Simulation summary

| compound | system | theory | remark | EB(Hf 4f7/2) (adsorbate-free surface E_vac = 0, calibrated to one experimental line) [eV] |
|---|---|---|---|---|
| pristine monoclinic HfO2(001) | surface Hf atom (bonded to 5 O, and to Cl of the adsorbate; 1.2 Å below the adsorbate-free surface's top heavy atom; one of 2 alike) beside reacted AlCl3 (split into AlCl2 (on Hf and O) and Cl (on Hf)), 0.95 nm⁻² coverage | HSE06 ΔSCF on r2SCAN+rVV10 geometries | its lab check passed, but had no case like this; the surface is metastable, as it has a lower form; its calibration, in a metal, may not carry over; other products may be lower; less sure for a transition metal in a compound | 22.20 |
| hydroxylated monoclinic ZrO2(-111), with 4.5 bridging OH per nm² | Hf atom (bonded to 4 F, and to 2 O of the surface) of intact adsorbed HfF4, coverage 0.75 per nm² | HSE06 ΔSCF on r2SCAN+rVV10 geometries | its lab check passed, but had no case like this; its calibration, in a metal, may not carry over; a bond of the surface opens; less sure for a transition metal in a compound | 22.14 |